Simulation summary

An In atom (bonded to 5 O at 2.04 to 2.28 Å) in a-InGaZnO4 at a low density of 4.75 g/cm³ (defect-free, quenched sample 2) was studied in r2SCAN with semicore states (remark: such values missed their lab check, which had only other elements; a learned potential made the glass), where its ¹¹⁵In NQCC (C_Q) equals -341 MHz.